{"formula": "Ba2SrSTeSe", "sg": "Pm", "xc": "GGA-PBEsol", "orientationally averaged effective hole mass (harmonic average) [m₀]": 0.430, "isotropic shear modulus μ (Hill approximation) [GPa]": 23.31, "E_Hill [GPa]": 58.58, "highest Γ-point phonon frequency of the simulation cell [cm-1]": 211.4, "mixing enthalpy with respect to P2/m Ba3STeSe and P2/m Sr3STeSe [meV atom⁻¹]": 8.004, "νH": 0.256}
{"formula": "Li2KF3", "sg": "#139", "xc": "DFT-LDA", "orientationally averaged effective hole mass (harmonic average) [m₀]": 2.027}
{"formula": "Pb3S2Se", "sg": "Immm", "xc": "DFT-LDA", "remark": "doubtful: the gap is so narrow that the bands may be inverted", "orientationally averaged effective hole mass (harmonic average) [m₀]": 0.107}
{"formula": "Fr2MgF4", "sg": "I4/mmm", "xc": "r²SCAN", "orientationally averaged effective hole mass (harmonic average) [m₀]": 1.876}